compound; case; method; remark; result
rutile TiO₂ with 1 Ti replaced by Ge in a supercell of 8 formula units; commensurately strained (110) film on MoO₂, single Cm domain at 0 K, indexed on the ideal rutile cell with a ≤ b, fixed-strain boundary conditions; DFT-LDA; "the same calculation in r2SCAN+rVV10 missed its lab check; for one orientation of the dopants; the cell is polar, so this may be a frozen ferroelectric's response; undoped rutile TiO2 comes out much too soft"; "mean static permittivity 56.4; static permittivity normal to the film 54.7; static permittivity along a 46.7; static permittivity along b 46.7; static permittivity along c 75.8"
atomic O adsorbed on fluorinated wurtzite ZnO(0001), with 5.6 bridging F per nm²; coverage of 0.92 × 10¹⁴ cm⁻²; r2SCAN+rVV10; "the slab has an unscreened polarization field; a bond of the surface opens"; "deformation energy of the surface 1.76 eV; interaction energy of the deformed adsorbate and surface -3.85 eV; nonlocal dispersion term of the adsorption energy -0.09 eV; zero-point energy change on adsorption 0.09 eV; highest harmonic wavenumber of the adsorbate 849 cm-1"
pair of neutral Zn and Pb atoms in vacuum; lowest state identified, atoms colliding head-on, vs. initial relative kinetic energy; scalar-relativistic Hartree-Fock; not checked against measurements; "distance of closest approach (at 300 eV) 0.923 Å; distance of closest approach (at 1000 eV) 0.679 Å; distance of closest approach (at 3000 eV) 0.4998 Å"
reaction 5 TaF5(g) + 37/8 Si2Cl6(g) + 111/8 H2(g) → Ta5Si3(s) + 25/4 SiF4(g) + 111/4 HCl(g); -; ωB97M(2) with measured sublimation enthalpies and rev-vdW-DF2's formation energy of the solid; the same calculation in ωB97M-V missed its lab check; reaction enthalpy at 298 K 8.64 eV
an isolated pair of neutral Ni and Ag atoms; lowest electronic state found, relative to the separate atoms; scalar-relativistic r2SCAN; not checked against measurements; "interaction energy (0.3 Å apart) 8319.9 eV; interaction energy (0.35 Å apart) 5593.1 eV; interaction energy (0.4 Å apart) 3881.8 eV; interaction energy (0.45 Å apart) 2791.1 eV; interaction energy (0.5 Å apart) 2035.4 eV; interaction energy (0.6 Å apart) 1061.9 eV"
Ti(NH₃)I₃(ad) → Ti(NH₂)(HI)I₂(ad) on TiN(100) (N/Ti-terminated); -; rev-vdW-DF2; "this method puts whole depositions too far uphill; a bond is so stretched that an adsorbate may be little more than its pieces"; reaction energy (each species adsorbed separately) 1.28 eV
*SiH₃I → *SiH₂I + *H on NbSi₂(101̄2) (Si-terminated); -; harmonic transition-state theory on r2SCAN+rVV10//rev-vdW-DF2; "the same calculation in rev-vdW-DF2 missed its lab check on barriers; a bond is so stretched that an adsorbate may be little more than its pieces; it probably has a faster way to split; the saddle is mainly another motion than the bond's breaking"; log10 of the backward rate constant in s⁻¹ (300 °C, per site at unit coverages) -0.3
Sb-substituted 3C-SiC (F-43m, 0.926% of the C sublattice, dopant concentration 4.5×10²⁰ cm⁻³); periodically doped with neutral impurities, r2SCAN cell parameters from before doping, excluding SOC; LAK on r2SCAN geometries; the same calculation in HSE06 missed its lab check; calculated change in the band gap on doping (between the host-like band edges) -0.245 eV
rutile TiO2; (101) film strained 50% of the way to the lattice of RuO2, space group P21/c, the ideal rutile cell's axes; GGA-PBEsol; "the same calculation in r2SCAN+rVV10 missed its lab check; r2SCAN+rVV10 missed a lab check of how strain shifts anatase's soft mode; undoped rutile TiO2 comes out much too soft"; "soft-mode frequency along a 76 cm-1; soft-mode frequency along b 111 cm-1; soft-mode frequency along c 76 cm-1; soft-mode share of the ionic permittivity along a 0.37; soft-mode share of the ionic permittivity along b 0.94; soft-mode share of the ionic permittivity along c 0.85"
Mo_Hf defect in a free-standing 1T-HfSe₂ monolayer; -; r2SCAN+rVV10; "depends on the cell's size; not checked against measurements"; formation energy when neutral (from bcc Mo and hcp Hf) 3.71 eV
In-As scission by HOAc (aqueous, InAs modeled as the cluster In(OH)₂(H₂O)-AsH₂); pathway with the entering group first bound to the metal, at 1 M etchant with 3 more explicit waters; LC-ωPBE-D3(BJ)/SMD//B3LYP-D4; "this method missed its lab check; includes the metal's uptake of water; the metal may hold too few waters"; "Gibbs energy of the third intermediate relative to the separated reactants (with the bond whole and a new group other than water on the metal, 25 °C) -2.0 kJ/mol; Gibbs energy of the product complex relative to the separated reactants (25 °C) -3.8 kJ/mol"
aqueous [CdF3(OH)]²⁻; tetrahedral, singlet; B3LYP-D4/C-PCM with no outer waters; -; "O-H bond length of the most positive H 0.969 Å; zero-point energy 37.7 kJ/mol; coordination number of Cd 4"
interstitial H in a-InGaZnO₄ at a reduced density of 4.75 g/cm³; independent structural model 3 with 168 atoms; DD-PBE0 + transition-state theory with r2SCAN prefactors; "a learned potential made the glass; the activation energy is too high, to judge by measurements"; "activation energy of the defect's diffusivity (charge +1, 100 to 400 °C) 1.67 eV; log10 of the diffusivity's Arrhenius prefactor in cm²/s (charge +1, 100 to 400 °C) -1.6"
Sr₂TiO₄ in the Ruddlesden-Popper structure with 1 substitutional Ca on the Sr sublattice per 4-formula-unit cell; stress-free, space group Cm, the ideal Ruddlesden-Popper cell's axes a ≤ b; DFT-LDA; "the same calculation in r2SCAN+rVV10 missed its lab check; the cell is polar, so this may be a frozen ferroelectric's response"; "soft-mode frequency along a 143 cm-1; soft-mode frequency along b 148 cm-1; soft-mode frequency along c 228 cm-1; soft-mode share of the ionic permittivity along a 0.14; soft-mode share of the ionic permittivity along b 0.30; soft-mode share of the ionic permittivity along c 0.21"
gas-phase dissociative electron attachment e⁻ + Mg(vinyl)Cl → MgCl⁻ + C2H3; -; r2SCAN-D4//ωB97X-D3(BJ); not checked against measurements; thermochemical threshold energy at 0 K 1.35 eV
bare amorphous Al2O3; "HfCl4 adsorbed on a full inhibitor layer of (dimethylamino)trimethylsilane (bound by SiMe3(NMe2) → SiC4H12N* + CH3*; 0.9 per nm²), 1.11 nm² cell"; transition-state theory on rev-vdW-DF2//r2SCAN+rVV10; "not checked against measurements; one patch of a glass that a learned potential made; with estimated vibrations"; "Arrhenius activation energy of molecular desorption (250 °C) 2.03 eV; log10 of the rate constant of molecular desorption in s⁻¹ (150 °C) -5.6; log10 of the rate constant of molecular desorption in s⁻¹ (250 °C) -0.9; log10 of the rate constant of molecular desorption in s⁻¹ (350 °C) 2.2"
gaseous MoCp; name: (cyclopentadienyl)molybdenum; ωB97M-V//ωB97X-D3(BJ); -; ground-state spin multiplicity 6
dissociative ionization of gas-phase ClF₃ by electron impact to give ClF₂⁺ + F + 2e⁻; -; B2GP-PLYP-D3(BJ)//ωB97X-D3(BJ); not checked against measurements; thermochemical threshold energy at 0 K 12.72 eV
gas-phase reaction MoCpH(CO)3 → MoH(CO)3 + Cp; -; a collision-limit estimate on CCSD(T)//PBE0-D3(BJ); not checked against measurements; "log10 of an upper bound on the high-pressure rate constant in s⁻¹ (200 °C) -36.0; log10 of an upper bound on the high-pressure rate constant in s⁻¹ (300 °C) -26.1; log10 of an upper bound on the high-pressure rate constant in s⁻¹ (400 °C) -19.1"
hexagonal GaN (P63mc) with Si substituting for 2.78% of the N atoms (1.2×10²¹ cm⁻³); periodically doped with neutral impurities, r2SCAN cell parameters from before doping, excluding SOC; HSE06 on r2SCAN geometries; not checked against measurements; "magnetic moment per dopant 1 μB; magnetic moment on Si 0.20 μB; magnetic moment on Si's neighbors 0.17 μB"
the gas-phase abstraction WOCl4 + CH3 → WOCl3 + CH3Cl; -; CCSD(T)//ωB97X-D3(BJ); "the same calculation in ωB97M-V missed its lab check on transition metals' reaction enthalpies; strong spin-orbit coupling is left out"; reaction enthalpy at 298 K -62.0 kJ/mol
hexagonal MoSi₂; interstitial tantalum atom (Taᵢ), μi = μi(pure element) for every species; HSE; "an unsure finite-size correction; a lower state may be missing; the guest may have taken a host atom's site; a hybrid suits this metal reservoir poorly; not checked against measurements"; "formation energy with Fermi level in mid gap 8.49 eV; most stable charge with Fermi level in mid gap -1 e; formation energy with Fermi level at valence band top (charge +1) 8.25 eV; formation energy with Fermi level at valence band top (charge -1) 8.76 eV"
tetragonal (P42/nmc) HfO2 with Gd on 6.25% of the cation sites and compensating vacancies on 1.56% of the O sites; clamped to the polar phase's (001) plane at -2% biaxial strain, in its own lowest orientation, one quasi-random Hf30Gd2O63 cell; r2SCAN+rVV10; not checked against measurements; mean optical permittivity 4.74
SiO₂/4H-SiC stack with (0001) and (000-1) interfaces (model 4); mean line of the regular C atoms inside the 4H-SiC in a stack; PBEsol ΔSCF on HSE06 geometries; one small model of the interface; core-level C 1s binding energy (from the valence band maximum of 4H-SiC, calibrated to one measured line) 282.25 eV